First-principles data

| formula | symmetry | theory | interband contribution to ε2 at 0.5 eV | interband contribution to ε2 at 0.75 eV | interband contribution to ε2 at 1 eV | interband contribution to ε2 at 1.25 eV | interband contribution to ε2 at 1.5 eV | interband contribution to ε2 at 2 eV |
|---|---|---|---|---|---|---|---|---|
| calcium yttrium antimonide CaYSb | No. 139 | r2SCAN+rVV10 | 15 | 12 | 14 | 12 | 9.0 | 5.6 |